{"compound": "Sb2Se3", "system": "two-dimensional (2D) nanosheet", "method": "PBE+D3", "electron affinity [eV]": 4.96}
{"compound": "Ge3SSeTe", "space_group": "Cm", "method": "PBE", "cell parameter a [Å]": 17.64, "length of lattice vector b [Å]": 4.006, "unit-cell edge length c [Å]": 4.260, "volumetric mass density [g/cm³]": 5.099, "⟨dNN⟩ [Å]": 2.616, "β (conventional cell) [degrees]": 98.96}
{"compound": "ScAlN2", "space_group": "Pmmn", "system": "(010)-oriented surface, 8.7 Å slab", "method": "r2SCAN", "electron affinity [eV]": 2.56}
{"compound": "MnFe5", "space_group": "C2/m", "system": "(100) surface, 6.8 Å film", "method": "SevenNet-0 (machine-learned potential)", "surface energy γ [J/m2]": 1.60}
{"compound": "Sn2GePb", "space_group": "C2", "method": "r2SCAN", "DOS near EF (about ±0.4 eV) [states/eV per atom]": 0.153}
{"compound": "Pb3STe2", "space_group": "I4/mmm", "system": "(100)-oriented surface, 8.9 Å slab", "method": "PBE", "remark": "doubtful: it includes the strain energy of another functional's geometry", "surface energy γ [J/m2]": 0.12}
{"compound": "2H-TaS2", "space_group": "P63/mmc", "system": "sheet, 4 layers", "method": "WC", "DOS near EF (about ±0.2 eV) [states/eV per atom]": 0.737}
{"compound": "HfSSe", "space_group": "P3m1", "system": "two-dimensional (2D) nanosheet, 1L", "method": "LDA", "remark": "doubtful", "VBM depth below vacuum [eV]": 5.78}
{"compound": "Al4PAs3", "space_group": "Pmm2", "method": "GFN1-xTB (tight binding)", "compression modulus [GPa]": 69}
{"compound": "KYS2", "space_group": "R-3m", "method": "PBEsol", "remark": "doubtful: it includes the strain energy of another functional's geometry", "formation enthalpy [eV/atom]": -1.93}
{"compound": "Li2TaNbO6", "space_group": "R3", "system": "Mo on the Nb site, 1 in every 4 substituted", "method": "PBEsol", "total spin moment per cell [Bohr magnetons]": 0.998}
{"compound": "BaZnOS", "space_group": "Cmcm", "system": "La on the Ba site, 1 in every 8 substituted", "method": "r2SCAN", "cell parameter a [Å]": 3.997, "length of lattice vector b [Å]": 12.69, "unit-cell edge length c [Å]": 6.071, "mean distance between the dopant and its 4 nearest neighbours [Å]": 2.550, "lattice volume change on a per-atom basis [%]": -1.461}
{"compound": "IrCoGeSi", "space_group": "P21", "system": "(100)-oriented surface, 14.1 Å slab", "method": "PET-OMAD-S (machine-learned potential)", "surface energy γ [J/m2]": 1.36}
{"compound": "FeB-type LaSi", "space_group": "Pnma", "method": "PBEsol", "DOS near EF (about ±0.4 eV) [states/eV per atom]": 0.817}
{"compound": "Ta2NbSi6", "space_group": "C222", "method": "PBE", "remark": "doubtful: it includes the strain energy of another functional's geometry", "formation enthalpy [eV/atom]": -0.48}
{"compound": "Ga3Al2As5", "space_group": "Cm", "system": "neutral Ga interstitial, 30-atom host supercell", "method": "vdW-DF-cx", "calculated maximum gap around the Fermi energy [eV]": 0.240, "calculated occupied-unoccupied gap [eV]": 0.000, "experimental value": "Al0.40Ga0.60As (alloy, F-43m): band gap 1.92 eV (film, 296 K, band-edge photoluminescence peak energy, composition by AES)"}
{"compound": "thortveitite-type Mg2As2O7", "space_group": "C2/m", "system": "(110)-oriented surface, 15.3 Å slab", "method": "r2SCAN", "remark": "doubtful: the cells may differ in a second way, such as a distortion that only some of them made, so their differences needn't come from the stated change", "VBM depth below vacuum [eV]": 8.02}
{"compound": "CdZn4O5", "space_group": "Cm", "system": "neutral missing O atom (site 3 of 5), 30-atom host supercell", "method": "PBE", "mean outward displacement of first-shell atoms from the defect site [Å]": -0.174, "maximum host-atom displacement [Å]": 0.359}
{"compound": "CdMnSe2", "space_group": "R3m", "method": "PW91", "remark": "doubtful: it includes the strain energy of another functional's geometry", "formation enthalpy [eV/atom]": -0.50}
{"compound": "CaCdF4", "space_group": "Pmmn", "system": "(100)-oriented surface, 5.8 Å slab", "method": "PBE", "surface energy γ [J/m2]": 0.57}
{"compound": "Li2TaNbN4", "space_group": "C2/m", "system": "(010)-oriented surface, 6.1 Å slab", "method": "WC", "VBM depth below vacuum [eV]": 4.27}
{"compound": "KNi2Se2", "space_group": "I4/mmm", "system": "(100) surface, 3.9 Å film", "method": "r2SCAN", "electron work function [eV]": 4.44}
{"compound": "Zn3CdCl8", "space_group": "R-3m", "system": "sheet, 1 layer", "method": "r2SCAN+D3(BJ)", "cleavage energy [J/m2]": 0.21}
{"compound": "skippenite (Bi2Se2Te)", "system": "two-dimensional (2D) nanosheet, 2-layer slab", "method": "r2SCAN+D3(BJ)", "cleavage energy [J/m2]": 0.32}